r²SCAN+rVV10 gives orthorhombic TaNb2ReS8 (space group Imm2) a density of 5.96 g/cc and a cohesion energy of 5.64 eV/atom. DFT-r2SCAN predicts that tetragonal LuRhPtSnSi (space group P4/nmm) has a density of 11.25 g/cc, a cohesion energy of 5.67 eV/atom and a DOS at E_F of 0.35 per eV per atom. r²SCAN+rVV10 predicts that rhombohedral In2TaNb2S6 (space group R32) has a density of 5.52 g/cc, a formation energy with respect to competing phases of 11 meV per atom, a cohesion energy of 5.25 eV/atom and a DOS at E_F of 0.26 per eV per atom. r²SCAN+U predicts that orthorhombic CoVO4 (space group Imma) (NM calculation) has a density of 5.14 g/cc. DFT-r2SCAN gives orthorhombic Y2Ni2Si (space group Immm) a density of 6.04 g/cc, a cohesion energy of 5.09 eV/atom and a DOS at E_F of 0.69 per eV per atom. DFT-r2SCAN predicts that CsPaO3 (space group Pm-3m) has a density of 7.87 g/cc, a formation energy with respect to competing phases of -133 meV per atom and a cohesion energy of 6.41 eV/atom. DFT-r2SCAN gives cubic KBaF3 (space group Pm-3m) a density of 3.04 g/cc and a cohesion energy of 4.51 eV/atom. DFT-PBE predicts that L10 CrPt has a density of 14.43 g/cc, a formation energy with respect to competing phases of -131 meV per atom, a cohesion energy of 5.16 eV/atom and a DOS at E_F of 0.55 per eV per atom. DFT-r2SCAN gives trigonal Ba2SnSb2S6 (space group P-3) a density of 4.15 g/cc, a formation energy with respect to competing phases of 73 meV per atom and a cohesion energy of 3.85 eV/atom. DFT-r2SCAN predicts that cubic KCaBi (space group F-43m) has a density of 4.24 g/cc, a formation energy with respect to competing phases of 302 meV per atom and a cohesion energy of 2.32 eV/atom. DFT-PBE gives Na3Fe2O3(PO4) (space group P1) a density of 2.76 g/cc, a formation energy with respect to competing phases of 5 meV per atom and a cohesion energy of 4.78 eV/atom. DFT-PBE gives tetragonal Ti3Os2Cu2 (space group I4/mmm) a density of 10.87 g/cc, a cohesion energy of 6.14 eV/atom and a DOS at E_F of 0.47 per eV per atom.